{"compound": "BN* dissociation to B* and N* on the Ru(10-15) surface", "method": "rev-vdW-DF2", "remark": "this method missed its lab check", "activation energy from the adsorbed reactant [eV]": 1.50}
{"compound": "the reaction Mo(N(CH3)2)4* → Mo(N(CH3)2)3* + N(CH3)2* on Mo(110) precovered with 11.4 O per nm²", "system": "1.75 nm² cell", "method": "optB88-vdW//rev-vdW-DF2", "remark": "the same calculation in rev-vdW-DF2 missed its lab check on clean surfaces' barriers; includes a transfer of charge that depends on the cell, and is probably overstated; an adsorbed state may be short-lived; it may split as it lands; the layer has a lower arrangement that the search missed; the saddle has no imaginary mode on a rigid slab; the layer rearranges into a higher form than its reference, and a lower one may exist; getting through the layer probably has a higher barrier", "activation energy from the adsorbed reactant [eV]": 0.35}